Calculated properties

Crystal & Symmetry & System & Method & Strain energy Es [meV/atom] & Half-trace of the in-plane stress tensor (compression negative) [GPa] \\
\hline
FeB-type titanium monosilicide & - & biaxially strained by +1.6% in the (010) plane & PET-MAD-S 1.6 (machine-learned potential) & 6.033 & 4.115 \\
InSc4N5 & R-3m, no. 166 & biaxially strained by +1.6% in the (0001) plane & BLYP & 7.505 & 6.382 \\
cupric oxide & P42/mmc, no. 131 & biaxially strained by -0.75% in the (001) plane & PET-OMAD-S (machine-learned potential) & 0.615 & -1.241 \\
SnPb2S2Te & Immm, no. 71 & biaxially strained by -1.5% in the (001) plane & PBE & 3.842 & -1.446 \\